DFT results

formula & symmetry & theory & density of states within about 0.2 eV of the Fermi energy [states/eV per atom] \\
\hline
Mo$_3$WN$_2$ & Imm2 & DFT-PBE & 0.558 \\